formula; symmetry; case; method; remark; result
Cu0.65Ag0.35InTe2; I-42d; random alloy; r2SCAN+rVV10; -; "average Cu–Te bond length 2.58 angstrom; average Ag–Te bond length 2.75 angstrom"
lithium scandate; I4₁/amd, No. 141; H in an interstitial position (Hᵢ), in the growth that favours it most; r2SCAN with HSE06 band edges; -; "formation energy (charge +1, Fermi level at VBM) -1.70 eV; formation energy (charge -1, Fermi level at VBM) 6.93 eV"
CuB(S₀.₇₅Se₀.₂₅)₂; I4̄2d, No. 122; random alloy; HSE06; -; conduction band edge near k = (0.23, 0, 1) relative to the VBM 2.84 eV
rock salt lanthanum phosphide; Fm3̄m, No. 225; (110) face, terminated by half a plane of LaP, with LaP beneath; r2SCAN+rVV10; -; half the trace of the surface stress tensor (tensile positive) 0.5 N/m
BiCuSe₂; Pnma, No. 62; (100) face, Se-terminated, with Se and Bi beneath; r2SCAN+rVV10; -; "empty surface state depth below E_C 0.47 eV; half the trace of the surface stress tensor (tensile positive) 1.3 N/m"
SrPTe₃; P2₁/c, No. 14; S substitutional on P (S_P); r2SCAN+rVV10 with HSE06 band edges; -; "E_ZPL (electron capture, initial charge 0) 0.94 eV; relaxation energy for electron capture in charge state 0 0.47 eV; mean phonon energy ħω for electron capture at q = 0 11 meV; lower limit on the Huang–Rhys factor for electron capture by a center of charge 0 41.3; classical electron capture barrier for charge state 0 0.11 eV; luminescence band maximum for radiative capture of an electron by the defect with charge 0 0.47 eV"
CuGa₂AsSe₂; I4̄m2, No. 119; (100) face, CuGa₂AsSe₂-terminated, with CuGa₂AsSe₂ beneath; r2SCAN; -; half the trace of the surface stress tensor (tensile positive) 0.5 N/m
tellurium; R3̄, No. 148; Te self-interstitial (Teᵢ); r2SCAN+rVV10 with HSE06 band edges; -; "transition level (0/−2) above E_v 0.58 eV; transition level (0/−2) below E_c 0.31 eV"
SrSe₂F₁₀; C2/c, No. 15; (111) face, F-terminated, with half a plane of F, F (out of SeF₂), half a plane of F, half a plane of F, SeF (out of SeF₂), half a plane of F, Se and Sr beneath, from the bulk band edges; r2SCAN+rVV10; -; IP 9.38 eV
Lu6Ge4O17; P2/c; (001) surface, ending in Lu over O and O, from the bulk band edges; r2SCAN; -; EA 1.39 eV
Mn0.5Sc0.5CoSi; Pnma; random alloy; r2SCAN; -; "mixing enthalpy ΔH_mix 38.5 meV/atom; Ω (regular solution model) 0.462 eV per shared site; density ρ 5.69 g/cm^3; excess volume relative to Vegard's law 0.8 %"
Sr₉Cu₂Zn₄O₁₄; C2/m, No. 12; (201̄) face, terminated by half a plane of Sr, with SrZn beneath, from the bulk band edges; HSE06; -; EA 0.33 eV
wurtzite gallium nitride; -; pair made of a Ca substitutional on Ga and an In substitutional on Ga (Ca_Ga–In_Ga); HSE06; -; "donor level (+1/0) above E_v 0.07 eV; donor level (+1/0) below E_c 3.12 eV; acceptor level (0/−1) above E_v 0.52 eV; acceptor level (0/−1) below E_c 2.68 eV"
Ta2Si; I4/mcm; dilute La solute; r2SCAN; "it replaces Ta; with a chemical potential of -0.15 eV for the replaced atom"; ΔH_sol (elemental solute reference) 3.22 eV
Zr₂Pt₂GaSb; I4̄2d, No. 122; Ga vacancy (V_Ga); r2SCAN with HSE06 band edges; further charges may be stable; "triple acceptor level (−2/−3) above E_v 1.08 eV; triple acceptor level (−2/−3) below E_c 0.32 eV"
Ca4SiN4; P21/c; interstitial Si; r2SCAN with HSE06 band edges; further charges may be stable; "transition level (+4/+3) above E_v 0.37 eV; transition level (+4/+3) below E_c 2.10 eV; triple donor level (+3/+2) above E_v 1.35 eV; triple donor level (+3/+2) below E_c 1.11 eV; double donor level (+2/+1) above E_v 1.43 eV; double donor level (+2/+1) below E_c 1.03 eV"